First-principles data

Formula & System & Functional & Remark & Result \\
\hline
a-GaZnO (Ga:Zn = 1:5) & O atom (bonded to 1 Ga and 2 Zn; to 1 Ga and 3 Zn without the defect; 3.53 Å from the defect) at an O vacancy (charge 0; the missing O was bonded to 4 Zn; nearest metals Zn at 1.5 Å, Zn at 1.7 Å, Zn at 2.4 Å, Zn at 2.9 Å and Zn at 3.0 Å) & LAK on r2SCAN geometries & such values missed their lab check; a learned potential made the glass; includes a lasting rearrangement of the glass & ¹⁷O C_Q 4.50 MHz \\
a-InZnO (In:Zn = 2:1) & O atom (bonded to 2 In and 2 Zn at 1.92 to 2.23 Å), melt-quench model no. 7, without defects & HSE06 on r2SCAN geometries & such values missed their lab check; a learned potential made the glass & ¹⁷O C_Q 2.12 MHz \\
a-InGaO (In:Ga = 2:1) & O atom (bonded to 3 In and 1 Ga; 3.13 Å from the defect) at an O vacancy holding one H (charge +1; as H on metal; the missing O was bonded to 2 In and 1 Ga; nearest metals Ga at 1.9 Å, In at 2.3 Å, In at 2.6 Å, In at 3.2 Å and In at 3.4 Å) & r²SCAN & such values missed their lab check; a learned potential made the glass & ¹⁷O C_Q 2.90 MHz; η$_{Q}$ 0.76 \\
amorphous In-Ga-Zn-O (In:Ga:Zn = 3:1:1) & O atom (of a hydroxyl; neighbours In at 2.13 Å (which has 5 O), In at 2.16 Å (5 O); H at 0.983 Å; 0.98 Å from the defect) at interstitial H (charge -1; as a hydroxyl; nearest metals In at 2.4 Å, In at 2.7 Å, In at 2.7 Å, In at 3.0 Å and Ga at 3.2 Å) & LAK on r2SCAN geometries & such values missed their lab check; a learned potential made the glass; the structure isn't a minimum in HSE06; it may ionize in a larger cell; metals trap two of the electrons, and in HSE06 such forms are almost never as stable as charge +1 & ¹⁷O C_Q -5.45 MHz; η$_{Q}$ 0.51 \\
amorphous Ga-Zn oxide (Ga:Zn = 1:2) & O atom (bonded to 1 Ga and 2 Zn; 3.46 Å from the defect) at an O vacancy holding one H (charge +1; as H on metal; the missing O was bonded to 4 Zn; nearest metals Zn at 1.7 Å, Zn at 2.0 Å, Zn at 2.2 Å, Zn at 2.7 Å and Zn at 3.2 Å) & HSE06 on r2SCAN geometries & such values missed their lab check; a learned potential made the glass & ¹⁷O C_Q 5.63 MHz \\
amorphous In-Ga-Zn-O (In:Ga:Zn = 2:1:3) & O atom (bonded to 2 In and 1 Zn; to 2 In and 2 Zn without the defect; 3.10 Å from the defect) at interstitial H (charge +1; as a hydroxyl; nearest metals Zn at 2.5 Å, Zn at 2.5 Å, Zn at 2.6 Å, In at 2.7 Å and In at 3.2 Å) & r²SCAN & such values missed their lab check; a learned potential made the glass; includes a lasting rearrangement of the glass & ¹⁷O C_Q -3.88 MHz; η$_{Q}$ 0.89 \\
amorphous In-Ga-Zn-O (In:Ga:Zn = 2:1:1) & O atom (bonded to 3 In and 1 Ga; 2.48 Å from the defect) at interstitial H (charge -1; as H on metal; nearest metals In at 1.8 Å, Ga at 1.9 Å, Ga at 2.7 Å, Ga at 3.2 Å and In at 3.2 Å) & HSE06 on r2SCAN geometries & such values missed their lab check; a learned potential made the glass; the structure isn't a minimum in HSE06; usually not the lowest form at this charge; includes a lasting rearrangement of the glass & ¹⁷O C_Q 3.66 MHz \\
amorphous In-Ga-Zn oxide (In:Ga:Zn = 1:3:2) & O atom (bonded to 2 Ga and 1 Zn; 3.13 Å from the defect) at an O vacancy (charge 0; the missing O was bonded to 2 Ga and 1 Zn; nearest metals Ga at 1.7 Å, Ga at 1.7 Å, Zn at 2.8 Å, Ga at 3.2 Å and Ga at 3.3 Å) & LAK on r2SCAN geometries & such values missed their lab check; a learned potential made the glass & ¹⁷O C_Q 4.37 MHz \\
a-InGaO (In:Ga = 1:1) & O atom (bonded to 2 In and 1 Ga; 3.51 Å from the defect) at interstitial H (charge -1; as H on metal; nearest metals In at 1.8 Å, In at 2.2 Å, In at 2.5 Å, Ga at 3.0 Å and Ga at 3.2 Å) & LAK on r2SCAN geometries & such values missed their lab check; a learned potential made the glass; usually not the lowest form at this charge & ¹⁷O C_Q 4.26 MHz \\
a-GaZnO (Ga:Zn = 2:1) & O atom (bonded to 2 Ga and 1 Zn at 1.82 to 1.98 Å) (the higher in coupling of 2 such), melt-quench model no. 8, without defects & r²SCAN & such values missed their lab check; a learned potential made the glass & ¹⁷O C_Q 5.99 MHz; η$_{Q}$ 0.64 \\
a-InGaO (In:Ga = 1:5) & O atom (bonded to 1 In and 2 Ga at 1.82 to 2.05 Å), melt-quench model no. 6, without defects & r²SCAN & such values missed their lab check; a learned potential made the glass & ¹⁷O C_Q 5.23 MHz; η$_{Q}$ 0.33 \\
amorphous In-Ga-Zn-O (In:Ga:Zn = 2:1:2) & O atom (bonded to 2 In and 2 Zn at 1.96 to 2.25 Å), melt-quench model no. 7, without defects & HSE06 on r2SCAN geometries & such values missed their lab check; a learned potential made the glass & ¹⁷O C_Q 1.49 MHz \\